DFT results

r2SCAN+rVV10 gives I-43d Y2C3(110) on P42/mnm SnO2(100) (remark: this method failed a lab check: work of separation) a W_sep of 3.55 J m⁻².
r2SCAN+rVV10 gives cubic LiTl (110) grown on orthorhombic PdSi (111) a W_sep of 1.80 J m⁻², a smallest cross-interface atomic separation of 2.49 angstrom and a Φ(LiTl) − Φ(PdSi) of -0.81 eV.